{"compound": "AlNi", "space_group": "Pm-3m, No. 221", "system": "Mg_Al at the (110) APB, with a shift of 1/2[1-11], after sliding sideways from the ideal structure", "method": "DFT-r2SCAN", "Bader charge on Mg at the site closest to the fault plane [e]": 1.58, "nearest-neighbour distance of Mg at the site closest to the fault plane [Å]": 2.532, "Bader charge of Mg far from the fault [e]": 1.60, "nearest-neighbor distance of Mg far from the fault [Å]": 2.546, "relaxation volume Ω_rel in the bulk-like region distant from the fault [Å3]": 3.2}
{"compound": "Mg atom occupying an Ti site in amorphous TiSi", "system": "mean over sites", "method": "DFT-r2SCAN", "remark": "a learned potential made the glass", "Mg Bader charge [e]": 1.58, "QTAIM atomic volume of Mg [Å3]": 5.7, "atomic magnetic moment of Mg [μ_B]": 0.0, "first-neighbour distance of the Mg atom [Å]": 2.65}